| crystal | symmetry | case | method | remark | result |
|---|---|---|---|---|---|
| β-Si3N4 | P63/m, no. 176 | Ta_Si defect, charge +1, atom: N with 2 Si at 1.75 Å and 1 Ta at 1.92 Å, 1.9 Å from the defect | r2SCAN | - | Bader charge of N (ground state) -1.99 e; change in the Bader charge of N (from the perfect crystal) 0.32 e |
| hydroxylated m-HfO2(-111) with terminal and bridging OH coverages of 2.3 and 2.3 nm⁻² | - | C atom (bonded to 3 H and C) of intact adsorbed EtCOOH, coverage 0.76 per nm² | r²SCAN ΔSCF on r²SCAN+rVV10 geometries | its lab check passed, but had no case like this; at best metastable, as a reacted form is lower | core-level C 1s binding energy (from the vacuum level of the adsorbate-free surface, calibrated to one measured line) 290.37 eV |
| asymmetric 33.6° grain boundary (-2 -13 5)/(-3 -3 2) (Σ33) in bcc Nb | - | - | r²SCAN + Landauer transport | this method missed its lab check; a form of nearly equal energy has another resistance | specific resistance 0.569 fΩ m²; mean electron reflection probability (incident from the (-2 -13 5) grain) 52.2 %; mean electron reflection probability (incident from the (-3 -3 2) grain) 51.4 %; Landauer conductance per area 0.9106 ×10¹⁵ S/m² |
| rutile (TiO2) | - | W_i defect | DD-RSH-CAM | the guest may have taken a host atom's site; this charge state isn't settled | distance from the W atom to its nearest neighbour, O (charge +6) 1.77 Å; distance from the W atom to its nearest neighbour, O (charge +4) 1.84 Å |
| bond scission in adsorbed C2H5 yielding CH3CH* + H* on the Ni/Si termination of NiSi(010) (Miller indices for b < a < c) | - | - | rev-vdW-DF2 | this method missed its lab check | activation barrier from the adsorbed reactant 1.30 eV |
| bare (0001) face of ruthenium | - | reaction Hf(MeCp)2Me(OMe) → C14H19HfO* + H* (by C-H scission; Hf(MeCp)2Me(OMe) = methoxo(methyl)bis(methylcyclopentadienyl)hafnium) at a full inhibitor layer of butylphosphonic acid (bound by BuPO3H2 → PC4H10O3* + ½ H2; 5.7 per nm²), less one molecule per cell,, 1.57 nm² cell, gas at 10 Pa | transition-state theory on r²SCAN+rVV10 | not checked against measurements; a higher saddle may lie on the way; a product has no bond to the surface, and might desorb; an unconfirmed saddle; the reference layer relaxed to a lower form; with estimated vibrations | log10 of the net rate per site in s⁻¹, ignoring competing reactions (150 °C) -32.3; log10 of the net rate per site in s⁻¹, ignoring competing reactions (250 °C) -27.0; log10 of the net rate per site in s⁻¹, ignoring competing reactions (350 °C) -23.4 |
| Mg-doped antipolar orthorhombic Pbca ZrO2 with 3.12% Mg on the cation sites and 1.56% charge-compensating O vacancies on the O sites | - | clamped to the polar phase's (111) plane at -1% biaxial strain, in its own lowest orientation, one quasi-random Zr31MgO63 cell | r²SCAN+rVV10 | - | effective coordination number of Mg 5.8; mean bond length of Mg 2.123 Å; effective coordination number of Zr 6.8; mean bond length of Zr 2.141 Å; effective coordination number of O 3.4; mean bond length of O 2.139 Å |
| bcc W(110) / 3 atomic planes of N-terminated rock-salt TiN(111) / fcc Cu(111) junction | - | listed from the bottom up, matched at 10:9:12 surface cells, strained by up to 2.2%, each crystal's close-packed rows turned from the last one's by 0° then 29° | LAK + Landauer transport | the same calculation in r2SCAN missed its lab check on sharp joins of pure metals; an idealized interface | specific resistance 8.10 fΩ m²; mean electron reflection probability (incident from the lower W) 85.4 %; mean electron reflection probability (incident from the upper Cu) 90.3 %; Landauer conductance per area 0.1084 ×10¹⁵ S/m² |
| gas-phase reaction ZnCl(NEt2) → Zn(NEt2) + Cl | - | - | PBE0-D3(BJ) | - | Zn-Cl distance to the leaving ligand in the reactant 2.078 Å; total Wiberg-Mayer bond order to the leaving ligand 0.48; relaxed force constant of the bond that breaks 257 N/m; Bader charge on the leaving ligand in the reactant -0.59 e; electronic dissociation energy to unrelaxed fragments 459 kJ/mol |
| fluorosilicate glass (SiOF) with 7% F (modelled as Si36F8O68) | - | reaction Si-F + HF → Si-F + HF of one molecule with one Si-F bond, at one 1.59 Å bond picked for a low product, with the attacked Si bonded to 1 F and 3 O, and the leaving F to 1 Si | transition-state theory on r²SCAN+rVV10 | not checked against measurements; the glass is a bond-switching model; no tunnelling or back reaction | log10 of the prefactor in s⁻¹ (including the zero-point term, 900 °C) 12.2 |
| reaction Al(hfac)I* → Al(hfac)* + I* on Al-terminated θ-CuAl2(001) | - | hfac: hexafluoroacetylacetonate | r²SCAN+rVV10//rev-vdW-DF2 | this method puts whole depositions too far uphill | reaction energy (each species adsorbed separately) 0.48 eV |
| Cu3Au | Pm-3m | slip by 1/2[1-10] on (111), between atomic planes 2.22 Å apart, under 3% tensile strain along the plane's normal, counting the work against that constant stress | r2SCAN | - | slip vector length 2.640 Å |
| cubic InAs | F-43m, no. 216 | Ta_In defect, charge +2, no free-carrier scattering, 1e20 defects/cm³ | r²SCAN + T-matrix and Boltzmann transport | this method missed its lab check on dopants that give free carriers; the defect's scattering is probably a little low; the change in the bonds probably reaches beyond the atoms calculated; the host's gap nearly or wholly closes in this functional | lattice thermal conductivity at 300 K (with only the defect's force-constant change) 14.4 W/(m K) |
| adsorbate-free Mo (110) facet | - | Si atom (in SiH; bonded to H, and to 4 Mo of the surface) of reacted SiH4 (split into SiH (on Mo) and 3 × H (on Mo)), coverage 0.89 per nm² | PBEsol ΔSCF on r²SCAN+rVV10 geometries | not checked against measurements; other products may be lower | core-level Si 2p3/2 binding-energy shift (relative to Si bonded to 4 H in gaseous SiH4, after adding the adsorbate-free surface's work function) -3.25 eV |
| 4H-SiC | P63mc | Mg on Si's site next to a vacancy of C, on the hexagonal site of Si and the quasi-cubic site of C, net spin 1 μB at charge +1 and 0 μB at charge 0 | r2SCAN | such barriers missed their lab check, and real ones can be far lower | classical capture barrier from the configuration-coordinate curves (hole capture at charge 0) 0.03 eV; Marcus capture barrier (hole capture at charge 0) 0.03 eV |
| polar orthorhombic (Pca21) Hf0.5Zr0.5O2 with Ta on 3.12% of the cation sites and N on 1.56% of the anion sites | - | stress-free, one quasi-random Zr16Hf15TaO63N cell, lowest unconstrained path found for polarization reversal in 32 formula units | HSE06 on r²SCAN+rVV10 geometries | not checked against measurements | switching barrier 66.5 meV per formula unit |